formula	system	theory	remark	shortest bond length Zn-O [Å]	longest bond length Zn-O [Å]	bond length Zn-Cl (to the adsorbate) [Å]
hydroxylated wurtzite ZnO(10-10), with 3.0 terminal OH, 3.0 bridging OH and 3.0 H2O per nm²	surface Zn atom (bonded to 3 O, and to Cl of the adsorbate; 1.6 Å below the adsorbate-free surface's top heavy atom) beside reacted MoO2Cl2 (split into ClHMoO3 (with OH from the slab, with no bond to the surface) and Cl (on Zn)), coverage 0.75 per nm²	r2SCAN+rVV10	other products may be lower	1.96	1.99	2.25